CaFe2O4-type SrIn2O4, (100) surface, outermost layer Sr, subsurface O, from the bulk band edges | r²SCAN | VBM depth below vacuum: 4.69 eV
Pr2Ta2O7Cl2 [C2/m], (010) surface, ending in Pr2Ta2O7Cl2 over Pr2Ta2O7Cl2, from the bulk band edges | HSE (remark: 4f levels left out) | VBM depth below vacuum: 7.28 eV
triclinic IrP3O9 [P-1], (01-1) surface, outermost layer O, subsurface P, from the bulk band edges | HSE | VBM depth below vacuum: 8.40 eV
cubic perovskite KMnF3 [Pm-3m], (210) surface, outermost layer a half-occupied layer of KF, subsurface MnF2, from the bulk band edges | HSE | VBM depth below vacuum: 5.36 eV